Simulation summary

Crystal	Symmetry	Case	Functional	Remark	Result	experiment
Hg3S2F2	I213, No. 199	O-on-F substitution (O_F)	DFT (r2SCAN)	-	spectral width of the emission at room temperature 0.42 eV; defect Huang-Rhys factor S 28.7	-
Cd2PI	I-42d, No. 122	-	r2SCAN+rVV10	-	ΔHf -0.3 eV per atom	-
ThTe	P-6m2	(11-20) surface	r2SCAN+rVV10	-	specific surface energy 1.1 J/m2	-
400 °C-annealed GaAs with a GaSb content of 8% and zinc doping of 10^16.1 cm⁻³ (growth conditions: 500 °C, anion share 0.2, 10^−1 bar hydrogen)	-	-	VASP (PBEsol with hybrid band edges)	an upper limit	log10 of the compensating charge density in cm⁻³ 12	-
GdBrCl2	Cm, No. 8	-	r2SCAN+rVV10	-	exfoliation energy 8.9 meV/Å²	-
lanthanum nickel tin hydride (LaNiSnH)	Pnma, No. 62	-	r2SCAN+rVV10	-	ρ 7.60 g/cm^3; energy above the convex hull of competing phases 1 meV atom⁻¹; atomization energy per atom 4.40 eV per atom; N(EF) 0.41 per eV per atom	-
lanthanum copper beryllium arsenide (LaCuBeAs2)	P3m1, No. 156	-	DFT (r2SCAN)	-	net magnetic moment μ 0.0 μB/atom	-
rhodium tin boride (Rh3SnB)	P4/mbm, No. 127	H interstitial defect (H_i)	DFT (r2SCAN)	-	binding energy of a single interstitial H atom -0.64 eV; partial atomic volume of a single added H atom 3.5 Å^3; M_tot(host cell + one H atom) − M_tot(host cell) 0.00 μB	-
LaCuGa intermetallic	Pnma, No. 62	(101) face	PET-MAD, on structures that it relaxed and DFT didn't	on (101), nearest to Cu	activation energy for dissociative chemisorption of N2(g) (ML potential energies and geometries) 0.51 eV; MLIP activation barrier Ea for dissociation of adsorbed N2 at MLIP-optimized geometries 1.12 eV; energy of the N2 dissociation transition state, optimised and evaluated with a machine-learned interatomic potential 0.51 eV; co-adsorption energy of neighbouring N2 fragments from a machine-learning interatomic potential at its own optimised geometries -0.89 eV	-
barium silver germanide (BaAgGe)	P63/mmc, No. 194	-	DFT (r2SCAN)	-	volume 29 A^3/atom	-
α-lithium aluminium oxide	-	-	DFT (r2SCAN)	-	bulk modulus K 156 GPa	-
orthorhombic silicon(IV) sulfide	-	start: r²SCAN	GW (G0W0@r2SCAN)	-	calculated E_gap 5.2 eV	-
hexagonal WC	P-6m2	(10-11) surface	r2SCAN+rVV10	-	specific surface energy 4.5 J/m2	WC (P-6m2): mean surface energy = 2.8 J/m²
MgSO4·H2O	C2/c, No. 15	-	DD-r2SCANH	-	difference between the lowest direct and fundamental band gaps (E_dir − Eg) in DD-r2SCANH 0.00 eV	-
tetragonal potassium acid fluoride	-	-	hybrid DFT (HSE06)	-	calculated E_gap 9.5 eV	-
B2 AuZn	Pm-3m, No. 221	(110) face	DFT (r2SCAN)	-	specific surface energy 0.9 J/m2	-